Calculations on the (100) surface of Zn6S5Te (C2) (5.8 Å film) with LDA yield an E_vac − E_CBM of 3.8 eV.
With r²SCAN, we obtain for a neutral scandium vacancy in Sc-Ta-Fe compound ScTaFe4 (F-43m) (periodic cell with 24 atoms) an average outward displacement of the defect's nearest neighbors of -0.055 angstrom and a maximum displacement of a host atom from its unrelaxed position of 0.159 angstrom.
Calculations on a sulfur substitutional on chlorine in ClH2LuO2 (Pnma) (1 in every 8 substituted) with r²SCAN yield a substitution energy of 2.9 eV.
With PET-OMAD-S+D3(BJ) (machine-learned potential), we obtain for Hf3S2Se10Zr3 (Cm) a shear modulus (VRH average) of 32.38 GPa, an aggregate Young's modulus Y (VRH) of 77.98 GPa, a Γ-point frequency of the computational cell's topmost phonon branch of 302.5 cm^-1 and a Poisson's ratio (Hill) of 0.204.
With BLYP, we obtain for neutral boron in an interstitial position in Mg-Pt-Ni compound Mg5Pt6Ni (Immm) (periodic cell with 36 atoms) an electronic DOS in a window of about ±0.4 eV centered on the Fermi energy of 0.410 states/eV per atom.
With HSEsol, we obtain for Ba2Ta15O32 (R-3) a calculated band gap of 0.0 eV.
With optPBE-vdW, we obtain for yttrium scandium arsenide (Y5Sc3As8) (R-3m) a formation enthalpy of -1.5 eV per atom.
With r²SCAN, we obtain for a neutral In vacancy in ScInGaN3 (Cc) (36-atom cell) a total spin magnetic moment of the cell of 3 μ_B and a largest local spin magnetic moment μ_spin of 0.659 μ_B.